Simulation summary

gas-phase dissociative ionization e⁻ + SnMe3(Me-amd) → SnMe2(Me-amd)⁺ + CH3 + 2 e⁻, Me-amd: N,N'-dimethylacetamidinato
functional: PBE0-D3(BJ)//ωB97X-D3(BJ)
remark: not checked against measurements
thermodynamic threshold energy at 0 K: 7.55 eV

In-Ga-O in the amorphous phase (In:Ga at. ratio 1:1), O atom (bonded to 3 In; to 3 In and 1 Ga without the defect; 3.36 Å from the defect) at an O vacancy (charge 0; the missing O was bonded to 1 In and 2 Ga; nearest metals Ga at 1.7 Å, Ga at 1.7 Å, In at 2.5 Å, In at 2.9 Å and Ga at 3.2 Å)
functional: HSE06 on r2SCAN geometries
remark: such values missed their lab check; a learned potential made the glass
C_Q (e²qQ/h) of ¹⁷O: 5.57 MHz

OH-terminated amorphous InGaZnO4 (6.9 OH nm⁻²), full inhibitor layer of aniline (bound by aniline + OH* → C6H6N* + H2O), 1.16 nm² cell, 4.3 molecules per nm²
functional: r2SCAN+rVV10
remark: one patch of a glass that a learned potential made; sensitive to the site; the slab has a lower form
average N-Ga distance in the surface bonds: 1.88 Å
average N-Zn distance in the surface bonds: 1.96 Å
average N-In distance in the surface bonds: 2.22 Å
mean fragment charge (Bader) for the largest adsorbed piece of a molecule: -0.57 e
inhibitor-induced change in the dipole moment of the cell, relative to the uninhibited surface, positive if its positive end points away from the surface: -0.17 e Å

gadolinium-doped wurtzite Ga0.75Sc0.25N (12.5% of cation sites), stress-free, one quasi-random Ga30Sc12Gd6N48 cell, uniform polarization reversal through the layered hexagonal structure
functional: PBEsol
half the switched polarization along c: 107.8 μC/cm²

aqueous conversion of [Ni(C2O4)(H2O)4] (octahedral, triplet, ligand bound by 2 carboxyl O) to [Ni(C2O4)(H2O)3] (square pyramidal, triplet, ligand bound by 2 carboxyl O), balanced by liquid water; ligand, in any protonation state: oxalate
functional: r2SCAN-D4/SMD//B3LYP-D4 with no outer waters
remark: not checked against measurements
ΔG°(25 °C): 27.9 kJ mol⁻¹

clean (100)-oriented TiN surface, reaction thiophene → C4H4S* (with its ring open), 1.16 nm² cell
functional: rev-vdW-DF2//r2SCAN+rVV10
remark: r2SCAN+rVV10 missed its lab check on barriers
activation barrier from the adsorbed state: 0.84 eV
transition-state energy relative to the separated reactants: -0.07 eV

H-terminated Si(100)-(2×1), one H per surface dimer atom, reaction Si-H* + RuCpEt(CO)2 → Si-RuEt(CO)2* + CpH (RuCpEt(CO)2 = dicarbonyl(cyclopentadienyl)(ethyl)ruthenium), 1.18 nm² cell
functional: r2SCAN+rVV10
newly formed Ru-Si bond length in the product: 2.38 Å

CoH(PF3)3* → Co(PF3)3* + H* on Al/Co-terminated CoAl(110)
functional: rev-vdW-DF2
remark: the program warned about an electronic state; a reactant or product has no intact minimum
TS Co···H distance (bond cleavage): 2.33 Å
imaginary frequency of the transition state (magnitude, rigid slab): 455 cm⁻¹
net Bader charge on the adsorbate in the activated complex: -1.29 e

wurtzite AlN [P63mc], Re on Al's site, charge +2, 2 unpaired electrons
functional: PBEsol
nearest-neighbor Re–N distance (3 N atoms): 1.92 Å
Re–N bond-stretching force constant (3 nearest N neighbours): 18.4 eV/Å²
Re–N distance (4th nearest N atom): 1.98 Å
spring constant along the line from rhenium to the 4th closest nitrogen atom: 12.9 eV/Å²

polar orthorhombic (Pca21) ZrO2, (111) film at +3% biaxial strain, uniform polarization reversal with oxygen crossing the cation planes, through Pbcm
functional: r2SCAN
remark: not checked against measurements
polarization reversal barrier: 177.0 meV per formula unit
half the switched polarization along c: 77.7 μC/cm²

wurtzite gallium nitride, H(i)–Ge(Ga) complex, charge 0, Cs symmetry, local vibrational mode: the 2nd highest of 3
functional: r2SCAN
change in harmonic wavenumber upon deuteration at the defect's H site: -377.1 cm⁻¹
ratio of harmonic wavenumbers before and after replacing the H atom in the defect with deuterium: 1.373

wurtzite-type ZnO with lithium substituted on 4.17% and scandium on 4.17% of the cation sites, stress-free, one quasi-random Zn44Li2Sc2O48 cell
functional: LDA
remark: not checked against measurements
thickness-mode electromechanical coupling coefficient kt²: 9.0 %